{"formula": "(001)-stacked superlattice of MgO and BeO, both in the sodium chloride structure", "case": "P21 structure at zero stress, 1 + 1 cation planes per period, a ≤ b (pseudocubic)", "xc": "DFT (PBEsol)", "remark": "not checked against measurements; the rock-salt cell is probably only metastable", "site-averaged Mg polar displacement δ_a [Å]": 0.160, "mean polar displacement Δ_Mg along b [Å]": 0.000, "average Mg polar off-centering along c [Å]": 0.000, "ionic polarization calculated from formal charges [μC/cm²]": 56.8}